compound	space group	theory	remark	heat of formation [eV per atom]
ordered BaZr0.5Hf0.5O3	P4/mmm	DFT-PBE	doubtful: it includes the strain energy of another functional's geometry	-3.4
ordered Sn0.25Ge0.75Se0.5Te0.5	Pm	rev-vdW-DF2	-	-0.2